Simulation summary

[ωB97M-V/SMD//B3LYP-D4] second transition state in the aqueous cleavage of the Y-O bond of Y(OH)2(H2O)-OSi(OH)3 (a cluster model of a silicate of Y) by F⁻, 3 further explicit waters, etchant at 1 mol/L, a path on which the metal first binds the new group; at this point: Y-O breaks: Y–O(leaving group) Wiberg bond index = 0.10, IAO atomic charge at the Y centre = 1.42 e, IAO partial charge of the leaving oxygen atom = -1.05 e